Relaxed structures from a DFT study of the reaction Bi (adatom) + As (top layer) → Bi (top layer) + As (adatom) (incorporation of an adatom) on clean Si(001)-2×1, with its top layer of As

They can include metastable forms and reference structures, such as a clean host or a free molecule. Learned potentials proposed many of the starting structures, and made any amorphous part.

A slab (As16BiH32Si96, net moment 1 μB), relaxed in r2SCAN+rVV10 with the first 64 atoms held:
145
Lattice="15.3748 0 0 0 15.3748 0 0 0 25" pbc="T T F"
H 1.922 0.789 6
H 5.766 0.789 6
H 9.609 0.789 6
H 13.453 0.789 6
H 1.922 3.055 6
H 5.766 3.055 6
H 9.609 3.055 6
H 13.453 3.055 6
H 1.922 4.633 6
H 5.766 4.633 6
H 9.609 4.633 6
H 13.453 4.633 6
H 1.922 6.899 6
H 5.766 6.899 6
H 9.609 6.899 6
H 13.453 6.899 6
H 1.922 8.476 6
H 5.766 8.476 6
H 9.609 8.476 6
H 13.453 8.476 6
H 1.922 10.742 6
H 5.766 10.742 6
H 9.609 10.742 6
H 13.453 10.742 6
H 1.922 12.32 6
H 5.766 12.32 6
H 9.609 12.32 6
H 13.453 12.32 6
H 1.922 14.586 6
H 5.766 14.586 6
H 9.609 14.586 6
H 13.453 14.586 6
Si 1.922 1.922 6.968
Si 5.766 1.922 6.968
Si 9.609 1.922 6.968
Si 13.453 1.922 6.968
Si 1.922 5.766 6.968
Si 5.766 5.766 6.968
Si 9.609 5.766 6.968
Si 13.453 5.766 6.968
Si 1.922 9.609 6.968
Si 5.766 9.609 6.968
Si 9.609 9.609 6.968
Si 13.453 9.609 6.968
Si 1.922 13.453 6.968
Si 5.766 13.453 6.968
Si 9.609 13.453 6.968
Si 13.453 13.453 6.968
Si 0 1.922 8.327
Si 3.844 1.922 8.327
Si 7.687 1.922 8.327
Si 11.531 1.922 8.327
Si 0 5.766 8.327
Si 3.844 5.766 8.327
Si 7.687 5.766 8.327
Si 11.531 5.766 8.327
Si 0 9.609 8.327
Si 3.844 9.609 8.327
Si 7.687 9.609 8.327
Si 11.531 9.609 8.327
Si 0 13.453 8.327
Si 3.844 13.453 8.327
Si 7.687 13.453 8.327
Si 11.531 13.453 8.327
Si 3.887 0 9.682
Si 7.648 0 9.682
Si 11.58 0 9.679
Si 15.331 0 9.683
Si 3.877 3.841 9.677
Si 7.661 3.842 9.68
Si 11.57 3.847 9.689
Si 15.326 3.842 9.681
Si 3.891 7.687 9.686
Si 7.653 7.687 9.687
Si 11.564 7.687 9.7
Si 15.324 7.687 9.687
Si 3.877 11.534 9.677
Si 7.662 11.533 9.68
Si 11.57 11.528 9.689
Si 15.327 11.533 9.681
Si 1.922 0 10.931
Si 9.617 0 10.925
Si 1.913 3.843 10.934
Si 1.922 7.687 10.93
Si 1.914 11.532 10.933
Si 9.613 3.867 10.959
Si 9.599 7.687 10.97
Si 9.613 11.507 10.959
Si 5.766 0 11.145
Si 5.767 3.818 11.112
Si 5.768 11.557 11.112
Si 13.455 0 11.153
Si 13.454 3.847 11.151
Si 5.775 7.687 11.15
Si 13.45 7.687 11.167
Si 13.454 11.528 11.151
Si 1.92 1.921 12.231
Si 9.62 1.922 12.222
Si 1.893 5.768 12.232
Si 1.893 9.607 12.232
Si 1.921 13.454 12.231
Si 9.62 13.453 12.222
Si 9.605 5.779 12.295
Si 9.605 9.596 12.295
Si 5.792 5.72 12.515
Si 5.792 9.655 12.515
Si 5.773 1.917 12.559
Si 13.452 1.924 12.566
Si 13.445 5.756 12.58
Si 13.445 9.619 12.58
Si 5.774 13.458 12.559
Si 13.452 13.451 12.566
Si 0.17 1.924 13.745
Si 3.68 1.912 13.737
Si 7.868 1.893 13.733
Si 11.363 1.925 13.747
Si 3.712 5.654 13.658
Si 3.712 9.722 13.658
Si 11.363 13.449 13.748
Si 0.17 13.451 13.745
Si 3.68 13.463 13.737
Si 7.868 13.482 13.733
Si 7.808 5.665 13.773
Si 0.158 5.787 13.778
Si 11.378 5.802 13.797
Si 0.158 9.588 13.778
Si 11.378 9.572 13.797
Si 7.808 9.709 13.772
As 3.377 7.687 14.927
As 0.646 0 15.172
As 3.203 0 15.171
As 8.332 0 15.167
As 10.891 0 15.172
As 0.649 3.843 15.177
As 3.209 3.833 15.172
As 8.326 3.771 15.18
As 10.888 3.836 15.182
As 0.613 7.688 15.223
As 0.649 11.532 15.177
As 3.209 11.542 15.172
As 10.888 11.538 15.183
As 8.326 11.603 15.18
As 11.114 7.687 15.263
Bi 8.1 7.687 15.539
As 5.014 7.688 16.615

A slab (As16BiH32Si96, net moment 1 μB), relaxed in r2SCAN+rVV10 with the first 64 atoms held:
145
Lattice="15.3748 0 0 0 15.3748 0 0 0 25" pbc="T T F"
H 1.922 0.789 6
H 5.766 0.789 6
H 9.609 0.789 6
H 13.453 0.789 6
H 1.922 3.055 6
H 5.766 3.055 6
H 9.609 3.055 6
H 13.453 3.055 6
H 1.922 4.633 6
H 5.766 4.633 6
H 9.609 4.633 6
H 13.453 4.633 6
H 1.922 6.899 6
H 5.766 6.899 6
H 9.609 6.899 6
H 13.453 6.899 6
H 1.922 8.476 6
H 5.766 8.476 6
H 9.609 8.476 6
H 13.453 8.476 6
H 1.922 10.742 6
H 5.766 10.742 6
H 9.609 10.742 6
H 13.453 10.742 6
H 1.922 12.32 6
H 5.766 12.32 6
H 9.609 12.32 6
H 13.453 12.32 6
H 1.922 14.586 6
H 5.766 14.586 6
H 9.609 14.586 6
H 13.453 14.586 6
Si 1.922 1.922 6.968
Si 5.766 1.922 6.968
Si 9.609 1.922 6.968
Si 13.453 1.922 6.968
Si 1.922 5.766 6.968
Si 5.766 5.766 6.968
Si 9.609 5.766 6.968
Si 13.453 5.766 6.968
Si 1.922 9.609 6.968
Si 5.766 9.609 6.968
Si 9.609 9.609 6.968
Si 13.453 9.609 6.968
Si 1.922 13.453 6.968
Si 5.766 13.453 6.968
Si 9.609 13.453 6.968
Si 13.453 13.453 6.968
Si 0 1.922 8.327
Si 3.844 1.922 8.327
Si 7.687 1.922 8.327
Si 11.531 1.922 8.327
Si 0 5.766 8.327
Si 3.844 5.766 8.327
Si 7.687 5.766 8.327
Si 11.531 5.766 8.327
Si 0 9.609 8.327
Si 3.844 9.609 8.327
Si 7.687 9.609 8.327
Si 11.531 9.609 8.327
Si 0 13.453 8.327
Si 3.844 13.453 8.327
Si 7.687 13.453 8.327
Si 11.531 13.453 8.327
Si 3.856 0.003 9.69
Si 7.673 0.004 9.692
Si 3.877 3.842 9.683
Si 7.655 3.845 9.691
Si 11.567 3.844 9.679
Si 15.337 3.842 9.675
Si 3.866 7.682 9.7
Si 7.673 7.682 9.7
Si 11.536 7.692 9.682
Si 15.361 7.692 9.671
Si 3.885 11.533 9.682
Si 7.647 11.53 9.689
Si 11.573 11.53 9.684
Si 15.333 11.533 9.68
Si 11.546 15.372 9.671
Si 15.364 15.371 9.674
Si 1.915 3.843 10.947
Si 1.921 11.532 10.933
Si 9.613 11.518 10.945
Si 1.912 0.055 11.006
Si 9.624 0.057 10.999
Si 9.618 3.857 10.96
Si 1.911 7.637 11
Si 9.612 7.638 11.026
Si 5.76 3.838 11.131
Si 13.455 3.841 11.112
Si 5.774 7.713 11.124
Si 13.453 7.76 11.053
Si 13.457 11.537 11.142
Si 5.761 15.336 11.098
Si 13.454 15.307 11.052
Si 5.76 11.534 11.15
Si 1.916 9.604 12.233
Si 1.919 13.459 12.234
Si 9.621 13.461 12.226
Si 9.639 2 12.347
Si 1.882 5.692 12.339
Si 9.606 9.6 12.274
Si 13.453 1.824 12.402
Si 1.894 2 12.35
Si 9.646 5.696 12.379
Si 13.461 5.858 12.392
Si 5.759 1.858 12.477
Si 5.76 5.794 12.498
Si 13.457 9.624 12.545
Si 5.758 9.623 12.568
Si 5.765 13.456 12.566
Si 13.456 13.453 12.55
Si 0.002 1.924 13.743
Si 7.765 1.867 13.736
Si 11.53 1.928 13.743
Si 0 5.763 13.742
Si 3.74 5.772 13.748
Si 0.161 9.607 13.74
Si 3.664 9.606 13.748
Si 0.164 13.458 13.742
Si 3.669 13.455 13.749
Si 7.869 13.483 13.737
Si 11.373 13.462 13.739
Si 3.761 1.902 13.75
Si 7.76 5.676 13.772
Si 11.56 5.771 13.753
Si 11.391 9.604 13.754
Si 7.832 9.696 13.772
As 12.157 3.844 15.145
As 14.768 3.843 15.145
As 0.611 0.015 15.163
As 3.182 0.004 15.172
As 8.351 0.003 15.166
As 10.924 0.018 15.162
As 3.637 3.832 15.202
As 7.888 3.754 15.204
As 0.606 7.673 15.161
As 3.179 7.676 15.169
As 11.178 7.682 15.209
As 0.632 11.531 15.171
As 3.187 11.53 15.175
As 10.904 11.544 15.174
As 8.343 11.598 15.177
Bi 8.357 7.671 15.513
As 5.771 4.345 16.278

A slab (As16BiH32Si96, net moment 1 μB), relaxed in r2SCAN+rVV10 with the first 64 atoms held:
145
Lattice="15.3748 0 0 0 15.3748 0 0 0 25" pbc="T T F"
H 1.922 0.789 6
H 5.766 0.789 6
H 9.609 0.789 6
H 13.453 0.789 6
H 1.922 3.055 6
H 5.766 3.055 6
H 9.609 3.055 6
H 13.453 3.055 6
H 1.922 4.633 6
H 5.766 4.633 6
H 9.609 4.633 6
H 13.453 4.633 6
H 1.922 6.899 6
H 5.766 6.899 6
H 9.609 6.899 6
H 13.453 6.899 6
H 1.922 8.476 6
H 5.766 8.476 6
H 9.609 8.476 6
H 13.453 8.476 6
H 1.922 10.742 6
H 5.766 10.742 6
H 9.609 10.742 6
H 13.453 10.742 6
H 1.922 12.32 6
H 5.766 12.32 6
H 9.609 12.32 6
H 13.453 12.32 6
H 1.922 14.586 6
H 5.766 14.586 6
H 9.609 14.586 6
H 13.453 14.586 6
Si 1.922 1.922 6.968
Si 5.766 1.922 6.968
Si 9.609 1.922 6.968
Si 13.453 1.922 6.968
Si 1.922 5.766 6.968
Si 5.766 5.766 6.968
Si 9.609 5.766 6.968
Si 13.453 5.766 6.968
Si 1.922 9.609 6.968
Si 5.766 9.609 6.968
Si 9.609 9.609 6.968
Si 13.453 9.609 6.968
Si 1.922 13.453 6.968
Si 5.766 13.453 6.968
Si 9.609 13.453 6.968
Si 13.453 13.453 6.968
Si 0 1.922 8.327
Si 3.844 1.922 8.327
Si 7.687 1.922 8.327
Si 11.531 1.922 8.327
Si 0 5.766 8.327
Si 3.844 5.766 8.327
Si 7.687 5.766 8.327
Si 11.531 5.766 8.327
Si 0 9.609 8.327
Si 3.844 9.609 8.327
Si 7.687 9.609 8.327
Si 11.531 9.609 8.327
Si 0 13.453 8.327
Si 3.844 13.453 8.327
Si 7.687 13.453 8.327
Si 11.531 13.453 8.327
Si 3.888 0 9.682
Si 7.646 0 9.682
Si 11.58 0 9.68
Si 15.334 0 9.683
Si 3.877 3.838 9.671
Si 7.658 3.847 9.693
Si 11.561 3.848 9.693
Si 15.337 3.839 9.674
Si 3.89 7.687 9.687
Si 7.644 7.688 9.69
Si 11.565 7.688 9.696
Si 15.332 7.687 9.682
Si 3.877 11.538 9.669
Si 7.661 11.526 9.694
Si 11.56 11.526 9.693
Si 15.341 11.537 9.671
Si 1.924 0.001 10.932
Si 1.92 3.843 10.931
Si 1.922 7.688 10.932
Si 1.922 11.534 10.931
Si 9.616 15.371 10.925
Si 9.61 3.881 10.984
Si 9.599 7.687 10.964
Si 9.612 11.484 10.991
Si 5.766 0 11.149
Si 5.751 3.823 11.119
Si 13.461 3.831 11.128
Si 13.455 7.688 11.149
Si 5.751 11.555 11.116
Si 13.466 11.552 11.12
Si 13.457 0.002 11.15
Si 5.768 7.687 11.159
Si 1.924 1.922 12.228
Si 9.618 1.92 12.226
Si 1.917 5.765 12.227
Si 1.92 9.611 12.226
Si 9.619 13.449 12.228
Si 1.925 13.454 12.228
Si 9.596 5.807 12.323
Si 9.599 9.556 12.341
Si 5.743 5.721 12.53
Si 13.469 5.738 12.536
Si 13.484 9.646 12.522
Si 5.738 9.657 12.524
Si 5.765 1.919 12.562
Si 13.459 1.923 12.564
Si 5.767 13.455 12.562
Si 13.461 13.455 12.562
Si 0.174 1.923 13.743
Si 3.675 1.921 13.742
Si 7.863 1.891 13.735
Si 11.367 1.918 13.744
Si 0.168 5.764 13.74
Si 3.672 5.758 13.732
Si 0.172 9.614 13.738
Si 3.672 9.618 13.733
Si 0.175 13.454 13.742
Si 3.676 13.454 13.742
Si 7.865 13.473 13.738
Si 11.371 13.453 13.743
Si 7.773 5.661 13.768
Si 11.425 5.75 13.764
Si 11.453 9.623 13.76
Si 7.76 9.704 13.773
As 0.645 0.001 15.17
As 3.203 0 15.17
As 0.644 3.845 15.17
As 3.201 3.844 15.168
As 8.331 3.775 15.177
As 10.894 3.83 15.182
As 0.637 7.689 15.163
As 3.214 7.688 15.154
As 11.776 7.688 15.186
As 0.644 11.532 15.169
As 3.202 11.532 15.168
As 10.9 11.538 15.184
As 8.338 11.588 15.182
As 8.335 15.371 15.169
As 10.894 15.373 15.173
Bi 7.431 7.674 15.532
As 9.891 8.144 16.63
